compound	case	functional	remark	result
oxidation of the Si–Si bond in the silicon cluster model SiH(SiH3)2–SiH3 by aqueous peracetic acid	single-step oxidation in 1 M etchant, 3 extra water molecules treated explicitly	PBE0-D3(BJ)/SMD//B3LYP-D4	this method missed its lab check; the change with temperature is unreliable	log10 of the Eyring rate per bond in s⁻¹ (80 °C, 1 mol/L of etchant) -2.7
the aqueous cleavage of the Si-O bond of Si(OSiH3)F2-OSiH3 (a cluster model of SiO2) by water (helped by H3PO4)	3 further explicit waters, etchant at 1 mol/L, associative path	LC-ωPBE-D3(BJ)/SMD//B3LYP-D4	this method missed its lab check; the change with temperature is unreliable	log10 of the Eyring rate per bond in s⁻¹ (80 °C, 1 mol/L of etchant) 2.7; log10 of the Eyring rate per bond in s⁻¹ (160 °C, 1 mol/L of etchant) 2.4